DFT results

Formula & System & Theory & Remark & Result \\
\hline
bare TiN(100) & ordered monolayer of the sulfonic acid C12H26O3S (R-SO3H → RSO3* + ½ H2, R = dodecyl), 3.74 molecules per nm², 1 per cell & optB88-vdW on rev-vdW-DF2 geometries & this kind of calculation missed its lab check; such changes were mostly too negative; noisy by about 0.05 eV & change in work function after coating (Δφ) 1.15 eV \\
(101) face of α-cristobalite (SiO$_{2}$) bearing 4.9 single silanol groups per square nanometre & ordered monolayer of the silanetriol C6H8O3Si (O-H* + R-Si(OH)3 → O-Si(OH)2R* + H2O, R = phenyl), molecular coverage 2.45 nm⁻², 1 per periodic cell & BEEF-vdW on rev-vdW-DF2 geometries & this kind of calculation missed its lab check; such changes were mostly too negative; the silanes aren't cross-linked & surface-dipole contribution to the work function change on coating (vacuum-level step, no band bending) 0.23 eV \\
unmodified copper (100) & ordered monolayer of the phosphonic acid C18H39O3P (R-PO(OH)2 → RPO3H* + ½ H2, R = octadecyl), molecular coverage 5.26 nm⁻², 2 per periodic cell & rev-vdW-DF2 & this kind of calculation missed its lab check; such changes were mostly too negative; a proton has passed between the heads, so the equation gives their average form & change in work function after coating (Δφ) -0.88 eV \\
unmodified cobalt (0001) & ordered monolayer of the carboxylic acid C5H10O2 (R-COOH → RCOO* + ½ H2, R = butyl), molecular coverage 3.81 nm⁻², 1 per periodic cell & optB88-vdW on rev-vdW-DF2 geometries & this kind of calculation missed its lab check; such changes were mostly too negative; noisy by about 0.05 eV & change in work function after coating (Δφ) -1.35 eV \\
(001) face of bare monoclinic HfO$_{2}$ & ordered monolayer of the thiol C4H10S (R-SH → RS* + H*, R = butyl, H* on a surface anion), molecular coverage 3.79 nm⁻², 1 per periodic cell & rev-vdW-DF2 & this kind of calculation missed its lab check; such changes were mostly too negative & surface-dipole contribution to the work function change on coating (vacuum-level step, no band bending) -1.27 eV \\
pristine (0001) face of the α polymorph of Al$_{2}$O$_{3}$ & ordered monolayer of the amine C6H7N (R-NH2 → RNH2*, R = phenyl), molecular coverage 2.56 nm⁻², 1 per periodic cell & r2SCAN+rVV10 on rev-vdW-DF2 geometries & this kind of calculation missed its lab check; such changes were mostly too negative & surface-dipole contribution to the work function change on coating (vacuum-level step, no band bending) -1.21 eV \\
bare monoclinic ZrO2(-111) & ordered monolayer of the carboxylic acid C11H5F17O2 (R-COOH → RCOO* + H*, R = 1H,1H,2H,2H-perfluorodecyl, H* on a surface anion), 3.38 molecules per nm², 3 per cell & r2SCAN+rVV10 on rev-vdW-DF2 geometries & this kind of calculation missed its lab check; such changes were mostly too negative & surface-dipole contribution to the work function change on coating (vacuum-level step, no band bending) -0.15 eV \\
unmodified molybdenum (110) & ordered monolayer of the thiol C11H24OS (R-SH → RS* + ½ H2, R = 11-hydroxyundecyl), molecular coverage 4.09 nm⁻², 2 per periodic cell & optB88-vdW on rev-vdW-DF2 geometries & this kind of calculation missed its lab check; such changes were mostly too negative; noisy by about 0.05 eV & change in work function after coating (Δφ) -3.05 eV \\
adsorbate-free anatase TiO$_{2}$(101) & ordered monolayer of the alcohol C4H10O (R-OH → RO* + H*, R = butyl, H* on a surface anion), molecular coverage 2.58 nm⁻², 1 per periodic cell & BEEF-vdW on rev-vdW-DF2 geometries & this kind of calculation missed its lab check; such changes were mostly too negative; protons moved, so the layer isn't quite the equation's product & surface-dipole contribution to the work function change on coating (vacuum-level step, no band bending) -1.85 eV \\
bare monoclinic WO3(001) & ordered monolayer of the thiol C6H5F9S (R-SH → RS* + H*, R = 1H,1H,2H,2H-perfluorohexyl, H* on a surface anion), 1.84 molecules per nm², 1 per cell & BEEF-vdW on rev-vdW-DF2 geometries & this kind of calculation missed its lab check; such changes were mostly too negative; protons moved, so the layer isn't quite the equation's product & surface-dipole contribution to the work function change on coating (vacuum-level step, no band bending) -0.44 eV \\
unmodified tungsten (110) & ordered monolayer of the thiol C6H6S (R-SH → RS* + ½ H2, R = phenyl), molecular coverage 4.04 nm⁻², 2 per periodic cell & BEEF-vdW on rev-vdW-DF2 geometries & this kind of calculation missed its lab check; such changes were mostly too negative & change in work function after coating (Δφ) -1.81 eV \\
Si(100)-(2×1), with one H on each dimer atom & ordered monolayer of the alkene C6H12 (Si-H* + R-CH=CH2 → Si-CH2CH2R*, R = butyl), 3.38 molecules per nm², 2 per cell & rev-vdW-DF2 & this kind of calculation missed its lab check; such changes were mostly too negative & surface-dipole contribution to the work function change on coating (vacuum-level step, no band bending) -0.70 eV \\